{"formula": "α-cristobalite SiO2(101) surface with 4.9 single silanol groups per nm²", "case": "gain peak (mostly the bend of OH bonded to Mg and Si) in the infrared difference spectrum (after less before, reacting groups only, field normal to the surface, 20 cm-1 line width) of the step Mg-O-H* + Hf(NMe2)4 → Mg-O-Hf(NMe2)3* + HNMe2 (earlier: MgCp2 binds at O-H and loses Cp as CpH, then H2O replaces the grafted group's Cp with OH, releasing CpH), computational cell 1.6 nm² in area", "xc": "r²SCAN+rVV10", "remark": "such values missed their lab check in r2SCAN+rVV10; other bonds also changed, which the equation doesn't show; the product may have lower forms", "harmonic wavenumber [cm-1]": 1032}